DFT results

Compound, Space group, System, Method, Remark, Result
gas-phase dissociative ionization e⁻ + GeMeF3 → GeMeF2 + F⁺ + 2 e⁻, -, -, r2SCAN-D4//ωB97X-D3(BJ), not checked against measurements, thermochemical threshold energy at 0 K 22.95 eV
a-In–Ga–Zn–O with cation ratio In:Ga:Zn = 2:2:1, -, "O atom (bonded to 2 In and 1 Ga; 2.82 Å from the defect) at interstitial H (charge +1; as a hydroxyl; nearest metals In at 2.6 Å, In at 2.8 Å, In at 2.9 Å, In at 3.0 Å and Ga at 3.1 Å)", DFT-r2SCAN, such values missed their lab check; a learned potential made the glass, quadrupole coupling C_Q of ¹⁷O 4.82 MHz; field-gradient asymmetry η 0.57
"three-step thermal ALD of Rh on the Rh(111) surface with sequential RhCl3, CH3CH2I and H2 exposures", -, "doses: 10 Pa for 2 s then 100 Pa for 10 s then 100 Pa for 10 s, with 5 s purges", a mean-field microkinetic model on r2SCAN+rVV10//rev-vdW-DF2 (worse than guessing on published processes), this model missed its lab check; the slab's lower magnetic state isn't used; self-limited growth, net Rh growth per cycle (200 °C) 1.9 atoms/nm²; net Rh growth per cycle (300 °C) 3.6 atoms/nm²
chd adsorbed on Si-terminated hexagonal MoSi2(10-11), -, "chd: 1,3-cyclohexadiene", optB88-vdW//rev-vdW-DF2, the same calculation in rev-vdW-DF2 missed its lab check, adsorption energy (negative if bound) -1.46 eV; formation energy (against CH4(g) and H2(g)) 5.04 eV
amorphous SiBCN containing 8 atomic percent hydrogen (modeled as Si28B24N54C8H10), -, one Ar atom, transition-state theory on r2SCAN+rVV10, not checked against measurements; the glass is a bond-switching model; may hold only below about 10^5 Pa; uncertain by an order of magnitude or more; a real film may be far more permeable, "log10 of the permeability in mol/(m s Pa) (dilute gas, 25 °C, median over 5 cells) -40.2"
an O vacancy with added N near the interface of amorphous Al2O3 on amorphous InGa3Zn2O8, -, 1.1 Å into the amorphous InGa3Zn2O8 from interface 1, HISS, one site in one model; a lower structure may be missing; includes a wider rearrangement of the stack; not checked against measurements, binding energy (positive if bound) relative to a free N atom (charge +2 before and after) 2.23 eV
Si dangling bond with mixed Ge/O/Si backbonding near the interface of a HfO2/SiO2 stack on Si0.75Ge0.25(001) pseudomorphic to Si, -, "0.6 Å into the Si0.75Ge0.25 from interface 1, the upper (001) face of Si0.75Ge0.25 against SiO2, total charge 0, reaction: Si-H + H′2 → Si-H′ + HH′", DFT-HSE06, one path at one site in one model; an end point may not be fully relaxed; this method missed its lab check, energy of the initial state relative to the neutral passivated site alone and H2 in the gas 0.56 eV; energy of the final state relative to the neutral passivated site alone and H2 in the gas 0.31 eV
uncovered (0001) face of cobalt, -, "C atom (in C6H5S; bonded to H and 2 C, and to Co of the surface; C-C 1.43 to 1.44 Å, C-surface Co 2.32 Å; one of 2 alike) of reacted PhSH (split into C6H5S (on Co) and H (on Co)), surface coverage 1.19 nm⁻²", RPBE ΔSCF on r2SCAN+rVV10 geometries, not checked against measurements; other products may be lower, "core-level C 1s binding-energy shift (relative to C bonded to H and 2 C in gaseous PhSH, 1.39 and 1.40 Å from its heavy neighbours, after adding the adsorbate-free surface's work function) -0.76 eV"
WC, "P-6m2, #187", "O interstitial migration, at the highest-energy saddle point for 3D diffusion, O coordinated by 1 C and 1 W", DFT-r2SCAN, "rough, from a coarse k-mesh", relaxation volume 9.4 Å³
InGaZnO4 in the amorphous state, -, "In atom (neighbours O at 2.10, 2.12, 2.15, 2.23, 2.30 and 2.32 Å; nearest metal In at 2.96 Å; 5.15 Å from the defect) at an O vacancy (charge +1; the missing O was bonded to 1 In, 1 Ga and 2 Zn; nearest metals Ga at 1.9 Å, Zn at 2.2 Å, Zn at 2.3 Å, In at 2.4 Å and Zn at 3.3 Å)", LAK on r2SCAN geometries, not checked against measurements; a learned potential made the glass; it may ionize in a larger cell; the isotropic part lacks core polarization; this form is never the stable one in HSE06, isotropic ¹¹⁵In hyperfine coupling 106 MHz; principal ¹¹⁵In hyperfine value (smallest in size) 103 MHz; principal ¹¹⁵In hyperfine value (middle in size) 103 MHz; principal ¹¹⁵In hyperfine value (largest in size) 111 MHz
clean (0001) facet of Ru, -, "reaction HfCp(NMe2)3 → C11H22HfN3* + H* (by C-H scission; HfCp(NMe2)3 = (cyclopentadienyl)tris(dimethylamido)hafnium) at a full inhibitor layer of thiophene (bound by thiophene → C4H4S*; 2.5 per nm²), less one molecule per cell,, supercell area of 1.57 nm²", r2SCAN+rVV10, not checked against measurements, "transition-state energy (relative to the separated reactants) -0.90 eV; activation barrier (from the adsorbed state) 0.36 eV; shift of the transition-state energy by the inhibitor (inhibited less uninhibited surface, each at its best site) 2.16 eV; reaction energy (from the separated reactants to the adsorbed products) -1.16 eV"
gas-phase protolysis CoCp(CO)2 + CH3OH → Co(CH3O)(CO)2 + CpH, -, -, transition-state theory with Eckart tunneling on ωB97M-V//ωB97X-D3(BJ), "this method missed its lab check on rates; needs a change of spin, so may be far slower", "log10 of the reaction probability per collision (100 °C, triplet path, high-pressure limit) -18.9; log10 of the reaction probability per collision (200 °C, triplet path, high-pressure limit) -15.7; log10 of the reaction probability per collision (300 °C, triplet path, high-pressure limit) -13.7; log10 of the reaction probability per collision (400 °C, triplet path, high-pressure limit) -12.2"